[LDA] antipolar Pbca HfO2 co-doped with 12.5% Y and 6.25% Ti on the cation sublattice and charge-compensated by 3.12% vacancies on the O sublattice, zero external stress, random alloy modelled by one Hf26Y4Ti2O62 SQS (remark: not checked against measurements): smallest pseudocubic lattice constant = 4.985 Å, middle pseudocubic lattice parameter = 5.047 Å, longest pseudocubic lattice constant = 5.182 Å
[r2SCAN with HSE06 band edges] ferroelectric SrBi2Ta2O9, Ce atom occupying a Sr lattice site, Δμ_i = 0 for all elements, relative to the elemental phases (remark: not checked against measurements): formation energy ΔE_f with the Fermi level at the center of the bandgap = -2.53 eV, lowest-formation-energy charge state at midgap = 2 e
[PBE0-D3(BJ) on r2SCAN+rVV10 geometries] amorphous Ga2O3 network, reaction Ga-O + HBr → Ga-Br + H-O of one molecule with one Ga-O bond, attack at the Ga of one GaO6 unit, 2.01 Å bond taken as typical, leaving O shared by 3 Ga at 112° and 136° to this bond (remark: a learned potential made the glass; the molecule falls apart with no barrier): calculated HOMO–LUMO gap of the product cell at Γ = 4.12 eV
[LAK on r2SCAN geometries] amorphous In-Zn oxide (In:Zn = 1:2), O atom (bonded to 1 In and 3 Zn at 1.97 to 2.16 Å), defect-free, quenched sample 3 (remark: such values missed their lab check; a learned potential made the glass): ¹⁷O quadrupolar coupling constant C_Q = -1.70 MHz
[r2SCAN+rVV10] wurtzite-structure AlN containing 8.33 at.% calcium and 8.33 at.% zirconium relative to total cations, (0001) thin film, -3% epitaxial strain, one Al40Ca4Zr4N48 SQS supercell, lowest unconstrained path found for ferroelectric switching of 48 f.u. (remark: not checked against measurements): polarisation switching barrier = 78.1 meV per formula unit
[r2SCAN on r2SCAN+rVV10 geometries] fluorinated wurtzite ZnO(10-10), with 11.9 F per nm², surface F atom (bonded to Zn, and to Ta of the adsorbate; 1.0 Å below the adsorbate-free surface's top heavy atom) beside reacted TaCl5 (split into Cl4Ta (on F, O and Zn) and Cl (on Zn)), coverage 0.75 per nm² (remark: the surface is metastable, as it has a lower form; other products may be lower): ground-state Bader charge of F = -0.71 e, Bader charge on F in the core-hole state, including the charge of the hole = -0.03 e
[r2SCAN ΔSCF on r2SCAN+rVV10 geometries] (101) face of alpha-cristobalite SiO2 carrying 4.9 hydroxyls per square nanometre as single silanols, C atom (in a molecule with no bond to the surface; bonded to 3 H and C; one of 2 alike) of intact adsorbed SiMe3(NEt2), θ = 0.61 nm⁻² (remark: not checked against measurements): core-level C 1s binding-energy shift (relative to C bonded to 3 H and C in gaseous SiMe3(NEt2)) = -0.02 eV
[PBEsol] Zr diffusion along the Cu(111)/β-Si3N4(0001) coincidence interface, 9:1 coincidence cell, rotation angle 0°, Si3N4 strained by -0.3% and -0.3% (remark: the same calculation in r2SCAN missed its lab check; an idealized interface; may depend on the cell's width): energy of substitutional Zr paired with an Cu-site vacancy, relative to the lowest-energy Zr state there = 0.00 eV
[r²SCAN] excess K atom in non-crystalline W50Si20N30, seeded in the largest open-volume sites and relaxed, site-averaged (remark: a learned potential made the glass): QTAIM charge of K at the saddle point of the hop with the smallest migration barrier = 0.61 e, Bader volume of K at the saddle point of the lowest-barrier hop = 13.9 Å3, magnetic moment of K at the saddle point of the jump with the lowest migration barrier = 0 μ_B, nearest-neighbour distance of K at the saddle point of the lowest-barrier hop = 2.40 Å
[r2SCAN on r2SCAN+rVV10 geometries] hydroxylated anatase TiO2(001), with 4.7 terminal OH per nm², surface O atom (bonded to O and 2 Ti; 1.5 Å below the adsorbate-free surface's top heavy atom) beside reacted XeF2 (split into Xe (with no bond to the surface) and 2 × F (on Ti)), coverage 0.78 per nm² (remark: the real surface's full reconstruction is left out; other products may be lower): ground-state Bader charge of O = -0.56 e, Bader charge on O in the core-hole state, including the charge of the hole = -0.34 e
[RPBE//rev-vdW-DF2] the reaction CH3CH2I* → C2H5* + I* on Ru(0001) precovered with 0.6 cymene per nm², 1.59 nm² cell, cymene: p-cymene: reaction barrier measured from the adsorbed reactant = 0.61 eV, reverse reaction barrier with respect to separately adsorbed products = 1.87 eV
[harmonic transition-state theory on rev-vdW-DF2] the reaction AlCl3* → AlCl2* + Cl* on Al-terminated Al3Ti(110) precovered with 6.4 I per nm², 1.4 nm² cell (remark: this method missed its lab check on clean surfaces' barriers; the layer has a lower arrangement that the search missed; the saddle has no imaginary mode on a rigid slab; getting through the layer probably has a higher barrier; the saddle is mainly another motion than the bond's breaking; may be too fast, as any rise to the separated fragments isn't counted): base-10 logarithm of the reaction probability per incident gas molecule at 300 °C, if not blocked by the layer = -10.3
[r²SCAN] a-InZnO (In:Zn = 1:3), O atom (bonded to 2 In and 2 Zn; 3.90 Å from the defect) (the higher in coupling of 2 such) at an O vacancy with one H 4.1 Å away (charge -1; as H on metal; the missing O was bonded to 1 In and 3 Zn; the metals nearest to the vacant site are In at 1.4 Å, Zn at 1.8 Å, Zn at 2.1 Å, Zn at 2.7 Å and Zn at 3.3 Å) (remark: such values missed their lab check; a learned potential made the glass; it may ionize in a larger cell; metals trap two of the electrons, and in HSE06 such forms are almost never as stable as charge +1): ¹⁷O quadrupolar coupling constant C_Q = 2.05 MHz, quadrupolar asymmetry parameter η_Q = 0.65
[PBEsol ΔSCF on r2SCAN+rVV10 geometries] H-terminated Ge(100)-(2×1) (one H per dimer atom), surface Ge atom (bonded to H and 2 Ge, and to F of the adsorbate; level with the adsorbate-free surface's top heavy atom) beside reacted NF3 (split into F2N (on Ge) and F (on Ge)), θ = 0.78 nm⁻² (remark: a 3p hole stands in for the 3d one; other products may be lower): Ge 3d5/2 BE (vs. E_vac of the adsorbate-free surface, one-point calibration to experiment) = 34.58 eV, Ge 3d5/2 relative binding energy (substrate line set to zero) = 0.88 eV
[HISS] AlN, Li atom occupying an Al lattice site, overall spin moment 1 μB when the defect charge is -1, 0 μB when it is -2 (remark: such barriers missed their lab check, and real ones can be far lower): Marcus barrier for hole capture in charge state -2 = 0.42 eV
[r2SCAN+rVV10 with HSE06 band edges] rhombohedral Bi2Se3, interstitial As (remark: a lower state may be missing; spin-orbit coupling matters here, and is left out; a charge may not be stable; this method missed its lab check): (1-/3+) thermodynamic transition level above the valence band edge = 0.72 eV, (1-/3+) thermodynamic transition level below the conduction band edge = 0.09 eV
[DD-r2SCAN] monoclinic ZrO2 in P21/c, C on O's site next to Cl on O's site, in its lowest form at each charge (remark: not checked against measurements): relaxation volume for q = +3, E_F at the VBM = 7.0 Å3, trace of the relaxation volume tensor for q = +3, E_F at the CBM = 7.9 Å3, dΔE_f/dε for (001) in-plane biaxial strain (positive in tension), q = +3, ε_F = 0 at the VBM = -28 meV/%, strain derivative of the defect formation energy under uniaxial tension along [100], charge state +3, Fermi level at the VBM = 41 meV/%
[r²SCAN] amorphous InGaZnO4 of low density (4.75 g/cm³), Ga atom (neighbours O at 1.81, 1.84 and 1.92 Å; H at 1.63 Å; nearest metal Zn at 2.95 Å; 1.63 Å from the defect) at an O vacancy with one H 4.1 Å away (charge +1; as H on metal; the missing O was bonded to 2 Ga and 1 Zn; the metals nearest to the vacant site are Zn at 2.0 Å, Ga at 2.5 Å, Ga at 3.3 Å, In at 3.6 Å and In at 3.7 Å) (remark: such values missed their lab check; a learned potential made the glass; includes a lasting rearrangement of the glass): ⁷¹Ga quadrupolar coupling constant C_Q = -19.5 MHz, quadrupolar asymmetry parameter η_Q = 0.80
[HSE06] ferroelectric LiNbO3 in R3c, Rh atom occupying a Nb lattice site (remark: this charge state isn't settled): nearest-neighbor Rh-O distance (charge state -1) = 1.92 Å, Rh off-site displacement, q = -1 = 0.13 Å, nearest-neighbor Rh-O distance (charge state -2) = 2.02 Å, Rh off-site displacement, q = -2 = 0.18 Å, nearest-neighbor Rh-O distance (charge state -3) = 2.04 Å, Rh off-site displacement, q = -3 = 0.18 Å
[transition-state theory on HSE06-D3(BJ)//r2SCAN+rVV10 with a ωB97M-V cluster correction] (001)-oriented Si with an otherwise Cl-saturated 2×1 surface reconstruction, reaction Si2Cl6(g) → Si2Cl5* + Cl* (dissociative adsorption) at the two atoms of one dimer (bare Si and bare Si), in-plane supercell area of 2.36 nm² (remark: r2SCAN+rVV10 missed its lab check on barriers): log10 surface reaction rate constant (s⁻¹, from the adsorbed state, 800 °C) = 9.0, log10 surface reaction rate constant (s⁻¹, from the adsorbed state, 1000 °C) = 9.5
[optB86b-vdW on r2SCAN geometries] RuTi in Pm-3m, vacancy-mediated La diffusion, occupying the Ti lattice site, associated with a missing Ti atom (remark: the same calculation in r2SCAN missed its lab check; an upper bound): E_a for diffusion at constant c_v = 2.13 eV
[DD-PBE0 on HSE06 geometries] monoclinic HfO2, complex formed by a Hf vacancy defect and a W atom occupying a Hf lattice site, charge -1, spin 1/2, about C1 symmetry, nucleus: Hf with 7 O at 2.05 to 2.21 Å, 2.11 Å from the atom with the most spin (remark: this charge is never the stable one): Voronoi atomic spin population ρ = -0.013 electrons
[LAK on r2SCAN geometries] amorphous Ga-Zn oxide (Ga:Zn = 5:1), O atom (bonded to 3 Ga; 3.73 Å from the defect) at interstitial H (charge +1; as a hydroxyl; nearest metals Ga at 2.4 Å, Zn at 2.5 Å, Zn at 2.5 Å, Ga at 2.6 Å and Ga at 2.8 Å) (remark: such values missed their lab check; a learned potential made the glass): ¹⁷O quadrupolar coupling constant C_Q = 4.87 MHz
[harmonic transition-state theory on RPBE//rev-vdW-DF2] SiH3CH3(a) → SiH2CH3(a) + H(a) on Si-terminated TaSi2(10-12) predosed to a coverage of 17.7 Ta atoms/nm², in-plane cell area 1.53 nm² (remark: the layer has a lower arrangement that the search missed; further bonds break past the saddle): reactive sticking coefficient at 300 °C (log10) = 0.0
[r2SCAN+rVV10 with HSE06 band edges] ordered Mg0.5Zn0.5Se in P-4m2, interstitial Pd, alloy with an ordered atomic arrangement (remark: a lower state may be missing; such peaks were too low in GaN): vertical emission energy for radiative electron capture by the +1 state = 1.31 eV
[RPBE//r2SCAN+rVV10] initially unpassivated iridium (100) surface with sulfur adsorbed to an areal density of 6.8 atoms/nm², removal of one surface atom as Ir(g), surface area of 1.18 nm² per cell (remark: not checked against measurements; an upper bound): lowest-energy removal cost among the sites examined, any ligands taken off the surface = 7.01 eV
[RPBE] substitutional Ru on the Al site at the Al3Sc(111)/Ti(0001) coincidence interface, area per solute 0.87 nm², surface cell ratio 1:4, relative rotation 0°, residual Ti strain -1.6% / -1.6% (remark: not checked against measurements; an idealized interface, with no sites tried inside the Ti): E_seg,min (from a substitutional site in bulk Al3Sc, negative if bound) = 0.24 eV
[HSE06 on r2SCAN geometries] amorphous Ga-Zn oxide (Ga:Zn = 1:5), Zn atom (neighbours O at 1.87, 1.94 and 1.95 Å; nearest metal Zn at 2.79 Å; 2.41 Å from the defect) at an O vacancy (charge +2; the missing O was bonded to 4 Zn; nearest metals Zn at 2.1 Å, Zn at 2.4 Å, Zn at 2.5 Å, Zn at 2.5 Å and Zn at 3.0 Å) (remark: such values missed their lab check; a learned potential made the glass): QCC C_Q for Zn-67 = 49.7 MHz, quadrupolar asymmetry parameter η_Q = 0.54
[r2SCAN+rVV10] SnF4(001) slab, top Sn atom (originally bonded to 6 F) carrying 4 NMe2 (the surface has 4 F fewer), surface area of 1.65 nm² per cell (remark: a state may be metastable): Bader charge on Sn = 2.12 e, sum of the Bader charges of the ligands = -1.40 e, outward displacement of the Sn atom = 2.42 Å, shortest bond distance from the Sn atom to the surface = 2.25 Å, number of bonds still linking the Sn atom to the surface = 1
[r²SCAN] NiSi in Pnma, cleavage on the (110) plane, MnP-type structure, axes b < a < c, a corrugated cut whose sides interlock by 0.40 Å, with Si outermost on both sides: longitudinal elastic constant normal to the plane = 336 GPa
[optB86b-vdW] bilayer of GaSe-type GaInTe2 (Te-Ga-In-Te from the bottom) on GaSe-type GaInTe2 (Te-In-Ga-Te from the bottom) in AbbA AbbA stacking, stacking written from the bottom layer up, anion sites capitalized (remark: not checked against measurements; sensitive to the choice of valence shells): relative energy with respect to AbbA BccB stacking = 104.02 meV per unit cell, interlayer distance between facing atomic planes = 4.203 Å
[r²SCAN] polar Pca2₁ phase of HfO2 with 6.25 cat.% Y and H on 3.12% of anion sites, fully relaxed at zero stress, one Hf30Y2O62H2 special quasirandom structure, uniform switching path that exchanges the polar and spacer layers (remark: not checked against measurements): energy of the polarization-reversed state with respect to the starting state, for a fixed dopant arrangement = 24.2 meV per formula unit, spontaneous polarization P_s (half the switched charge along c) = 49.0 μC/cm2